Simulation summary

Formula & Space group & Case & Functional & Spread of the onset of absorption between polarisations [eV] & Absorption coefficient at 589 nm [per μm] & Limiting solar efficiency of a film 500 nm thick [%] & Electronic permittivity by independent particles \\
\hline
Al$_4$SiC$_4$ & Pnma & gap: HSE06, wavelength: 589, thickness: 500 & r2SCAN with independent particles and HSE06's gap & 0.24 & 0.00 & 3.0 & 6.75 \\